DFT results

## amorphous SiO2 with 4.1 OH per nm², reaction O-[C3H9Si]* + HfCl4 → O-HfCl3* + [C3H9Si]Cl at a full inhibitor layer of (dimethylamino)trimethylsilane (bound by SiMe3(NMe2) + H* → SiC3H9* + C2H7N; 2.8 per nm²), 1.45 nm² cell, gas at 10 Pa
transition-state theory on rev-vdW-DF2//r²SCAN+rVV10 results
remark: not checked against measurements; one patch of a glass that a learned potential made; the slab has a lower form; with estimated vibrations
log10 of the first-order rate constant for reaction of the adsorbed species, in s⁻¹, at 250 °C: -2.7

## amorphous Si3N4, surface groups: 4.3 NH2/nm² + 4.3 NH/nm², reaction Mo(CO)6 → MoC6O6(NH2)* (in which the surface's Si-N bond parts, with what it took from the surface in brackets) at a full inhibitor layer of trichloro(propyl)silane (bound by Si(nPr)Cl3 + H* → SiC3H7Cl2* + HCl; 2.6 per nm²), surface cell area 1.16 nm², p = 10 Pa
transition-state theory on ωB97M-V//r²SCAN+rVV10 results
remark: not checked against measurements; a higher saddle may lie on the way; an unconfirmed saddle; its edge-sharing tetrahedra may be unusually reactive; one patch of a glass that a learned potential made; the slab has a lower form; with estimated vibrations
log10 of the first-order rate constant for reaction of the adsorbed species, in s⁻¹, at 250 °C: -20.6